First-principles data

Task: estimate the PET-OMAD-S (machine-learned potential) result for fluorite-type CoSi2 (Fm-3m) (+1% uniaxial strain along [111]) (remark: without LO-TO splitting).
Answer: highest-frequency Γ mode without LO–TO splitting 338 cm⁻¹

Q: What does PBE give for Ti3InN4 (Pm-3m) (remark: without LO-TO splitting)?
A: The highest-frequency Γ mode without LO–TO splitting is 609 cm⁻¹.

Task: estimate the PET-OMat-S (machine-learned potential) result for C3 Ge3 Hf1 Nb5 (P3m1) (remark: without LO-TO splitting).
Answer: highest-frequency Γ mode without LO–TO splitting 651 cm⁻¹

Q: What does PET-MAD-S 1.6 (machine-learned potential) give for Cr1 O6 W1 (P42_12) (remark: without LO-TO splitting)?
A: The highest-frequency Γ mode without LO–TO splitting is 1078 cm⁻¹.

Task: estimate the MACE-MPA-0 (machine-learned potential) result for Ca1 O2 S1 Zr1 (P4/mmm) (remark: without LO-TO splitting).
Answer: highest-frequency Γ mode without LO–TO splitting 471 cm⁻¹

Q: What does PBEsol give for B2 MgSc (remark: without LO-TO splitting)?
A: The highest-frequency Γ mode without LO–TO splitting is 265 cm⁻¹.

Q: What does PBEsol give for Li2 O3 Si1 (Cmc2_1) (remark: without LO-TO splitting)?
A: The highest-frequency Γ mode without LO–TO splitting is 1013 cm⁻¹.

Task: estimate the PBE result for ordered Hg0.5Zn0.5Se0.5Te0.5 (R3m) (-3% uniaxial strain along [0001], other dimensions held) (remark: without LO-TO splitting).
Answer: highest-frequency Γ mode without LO–TO splitting 207 cm⁻¹

Task: estimate the SevenNet-l3i5 (machine-learned potential) result for Co1 Pt3 Si4 Zr4 (Pm) (remark: without LO-TO splitting).
Answer: highest-frequency Γ mode without LO–TO splitting 354 cm⁻¹

Q: What does revPBE+D3(BJ) give for Pb1 Se2 Zn1 (R-3m) (-2.4% biaxial strain in the (0001) plane) (remark: without LO-TO splitting)?
A: The highest-frequency Γ mode without LO–TO splitting is 173 cm⁻¹.

Q: What does MACE-MPA-0 (machine-learned potential) give for Pb2CoCdO4 (P4/mmm) (remark: without LO-TO splitting)?
A: The highest-frequency Γ mode without LO–TO splitting is 565 cm⁻¹.

Task: estimate the PET-OMat-S+D3(BJ) (machine-learned potential) result for Ga1 Li3 N2 (I4_1/amd) (remark: without LO-TO splitting).
Answer: highest-frequency Γ mode without LO–TO splitting 964 cm⁻¹

Task: estimate the LDA result for LiPdGa2 (Fm-3m) (remark: without LO-TO splitting).
Answer: highest-frequency Γ mode without LO–TO splitting 365 cm⁻¹

Q: What does PBE give for a sheet of Al1 Cu1 I4 (remark: without LO-TO splitting)?
A: The highest-frequency Γ mode without LO–TO splitting is 290 cm⁻¹.

Task: estimate the PBEsol result for rock salt TiC (+1.5% biaxial strain in the (001) plane, other dimensions held) (remark: without LO-TO splitting).
Answer: highest-frequency Γ mode without LO–TO splitting 534 cm⁻¹

Q: What does PET-OMAD-S (machine-learned potential) give for N8 Nb7 Ti1 (Pmmm) (remark: without LO-TO splitting)?
A: The highest-frequency Γ mode without LO–TO splitting is 615 cm⁻¹.